DFT results

formula; space group; case; method; remark; result
monoclinic HfO2; -; C_{i} center, spin-polarized, total moment 1 μB at charge state -3 and 0 μB at charge state -4, not the lowest-energy structure but a metastable one at charge state -3; DD-r2SCAN; "one charge is never the lowest (negative U); the same atoms are lower as another defect; an unsure charge correction"; "total mass-weighted distortion ΔQ (-3/-4) 3.99 amu^½ Å; max. atomic displacement, -3/-4 0.26 Å"
Si; -; Se_{Si}–Se_{Si} pair, total spin moment of 0 μB in the +2 charge state and 1 μB in the +1 charge state; HISS; -; "total mass-weighted distortion ΔQ (+2/+1) 0.57 amu^½ Å; max. atomic displacement, +2/+1 0.03 Å"
4H-SiC; P63mc; H_{i}–H_{i} pair, total spin moment of 1 μB in the -1 charge state and 0 μB in the -2 charge state; r2SCAN; "one charge is never the lowest (negative U); the pair isn't bound at some charges"; "total mass-weighted distortion ΔQ (-1/-2) 1.03 amu^½ Å; max. atomic displacement, -1/-2 0.19 Å"
wurtzite ZnO; P63mc; Ag on Zn's site, net spin 1 μB at charge 0 and 0 μB at charge -1; HISS; -; "total mass-weighted distortion ΔQ (0/-1) 1.82 amu^½ Å; max. atomic displacement, 0/-1 0.19 Å"
O interstitial near the o-HfO2(100)/a-SiO2 interface; -; 6.2 Å from interface 2 in a-SiO2, bonded to 2 Si for q = 0 and to 2 Si for q = -2; HSE06; "one site in one model; its depth differs with its charge; this method missed its lab check; includes rebonding"; mass-weighted distortion ΔQ (0/-2) 25.9 amu^½ Å
Si2N2O; Cmc21; V_{Si} center, spin-polarized, total moment 0 μB at charge state -2 and 1 μB at charge state -3, not the lowest-energy structure but a metastable one at charge state -3; HISS; -; "total mass-weighted distortion ΔQ (-2/-3) 4.40 amu^½ Å; max. atomic displacement, -2/-3 0.87 Å"
β-Si3N4; -; Si_{N}–V_{N} pair, first N site 3-coordinate by Si, mean 1.73 Å, second N site 3-coordinate by Si, mean 1.74 Å, spin-only moments 0 μB (charge +2) and 1 μB (charge +1), charge +2 in a higher-lying local minimum; HSE06; -; "total mass-weighted distortion ΔQ (+2/+1) 2.16 amu^½ Å; max. atomic displacement, +2/+1 0.27 Å"
alpha-quartz SiO2; P3221; Se_{O} center, spin-polarized, total moment 2 μB at charge state +2 and 1 μB at charge state +1, not the lowest-energy structure but a metastable one at charge state +1; HSE06; the spin is unsure; "total mass-weighted distortion ΔQ (+2/+1) 3.20 amu^½ Å; max. atomic displacement, +2/+1 0.29 Å"
alpha-Al2O3; R-3c; Sb_{Al} center, total spin moment of 0 μB in the 0 charge state and 1 μB in the -1 charge state; HSE06; -; "total mass-weighted distortion ΔQ (0/-1) 4.08 amu^½ Å; max. atomic displacement, 0/-1 0.34 Å"
C; Fd-3m; Hg on C's site, net spin 3 μB at charge +1 and 2 μB at charge 0; HSE06; the spin is unsure; "total mass-weighted distortion ΔQ (+1/0) 0.90 amu^½ Å; max. atomic displacement, +1/0 0.05 Å"
InGaZnO4; P2/m; V_{Zn} center, ordered cations, spin moment of 1 μB in the -1 charge state and 0 μB in the -2 charge state; DD-r2SCAN; one charge is never the lowest (negative U); "total mass-weighted distortion ΔQ (-1/-2) 2.74 amu^½ Å; max. atomic displacement, -1/-2 0.12 Å"
β-Ga2O3; C2/m; C on O's site, on the O site with 3 Ga neighbours at a mean 1.87 Å, net spin 1 μB at charge +1 and 0 μB at charge 0; HISS; one charge is never the lowest (negative U); "total mass-weighted distortion ΔQ (+1/0) 2.59 amu^½ Å; max. atomic displacement, +1/0 0.20 Å"
AlN; -; Sn_{Al} center, total spin moment of 1 μB in the 0 charge state and 0 μB in the -1 charge state; r2SCAN; one charge is never the lowest (negative U); "total mass-weighted distortion ΔQ (0/-1) 3.47 amu^½ Å; max. atomic displacement, 0/-1 0.59 Å"
Ge; -; Bi_{Ge}–V_{Ge} pair, total spin moment of 2 μB in the -1 charge state and 1 μB in the -2 charge state; DD-r2SCAN; "the spin is unsure; depends on the cell's size"; "total mass-weighted distortion ΔQ (-1/-2) 1.26 amu^½ Å; max. atomic displacement, -1/-2 0.07 Å"
near-interfacial O_i defect in an a-HfO2/a-InGaZnO4 stack; -; 0.5 Å into the amorphous HfO2 from interface 1, bonded to 1 O + 1 Zn at charge +2, bonded to 1 Hf + 1 In + 1 Zn at charge -2; HSE06; "one site in one model; the glass itself may hold the carrier; includes a wider rearrangement of the stack; the defect moves or rebonds away from this site; not converged with the cell's size; its depth differs with its charge; this method missed its lab check; includes rebonding"; mass-weighted distortion ΔQ (0/-2) 30.6 amu^½ Å
GaN; -; W_{Ga} center, total spin moment of 1 μB in the +2 charge state and 2 μB in the +1 charge state; DD-r2SCAN; -; "total mass-weighted distortion ΔQ (+2/+1) 1.25 amu^½ Å; max. atomic displacement, +2/+1 0.09 Å"
rutile SnO2; P42/mnm; W_{Sn} center, total spin moment of 0 μB in the +2 charge state and 1 μB in the +1 charge state; HISS; -; "total mass-weighted distortion ΔQ (+2/+1) 1.95 amu^½ Å; max. atomic displacement, +2/+1 0.10 Å"
near-interface N vacancy in Si3N4/Si(111); -; within a-Si3N4, 3.6 Å beyond interface 2, first shell of 3 Si; HSE06; "one site in one model; one charge is only metastable; the glass itself may hold the carrier; includes a wider rearrangement of the stack; its rebonding leaves an atom further out short of a bond; not converged with the cell's size; this method missed its lab check; includes rebonding"; mass-weighted distortion ΔQ (+1/-1) 13.0 amu^½ Å
HfO2/GaN(0001) interface with a nearby oxygen vacancy; -; GaN(0001)/a-HfO2, Ga face, interface 1, 2.5 Å into a-HfO2, site coordinated by 3 Hf; HSE06; "one site in one model; one charge is only metastable; the defect moves or rebonds away from this site; a lower structure may be missing; this method missed its lab check; includes rebonding"; mass-weighted distortion ΔQ (+2/0) 14.2 amu^½ Å
monoclinic ZrO2; P21/c; F_{i} center, spin-polarized, total moment 1 μB at charge state 0 and 0 μB at charge state -1, not the lowest-energy structure but a metastable one at charge state 0; r2SCAN; -; "total mass-weighted distortion ΔQ (0/-1) 2.60 amu^½ Å; max. atomic displacement, 0/-1 0.24 Å"
GaAs; -; V_{As} center, total spin moment of 0 μB in the +3 charge state and 1 μB in the +2 charge state; HSE06; one charge is never the lowest (negative U); "total mass-weighted distortion ΔQ (+3/+2) 4.94 amu^½ Å; max. atomic displacement, +3/+2 0.31 Å"
zinc-blende SiGe; -; C_{i} center, ordered alloy, total magnetic moment 1 μB for q = +1 and 0 μB for q = 0; HSE06; -; "total mass-weighted distortion ΔQ (+1/0) 1.16 amu^½ Å; max. atomic displacement, +1/0 0.05 Å"
a-SiO2/a-InGaZnO4 interface with a nearby oxygen vacancy; -; 6.4 Å from interface 1 in a-InGaZnO4, coordinated by 1 Ga, 1 In and 1 Zn; HSE06; "one site in one model; one charge is only metastable; the glass itself may hold the carrier; a nearby site is lower; a lower state of another sort isn't counted; a lower structure may be missing; this method missed its lab check; includes rebonding"; mass-weighted distortion ΔQ (+2/0) 19.5 amu^½ Å
zinc-blende InP; F-43m; vacancy of In, net spin 1 μB at charge -2 and 0 μB at charge -3; DD-r2SCAN; -; "total mass-weighted distortion ΔQ (-2/-3) 4.52 amu^½ Å; max. atomic displacement, -2/-3 0.40 Å"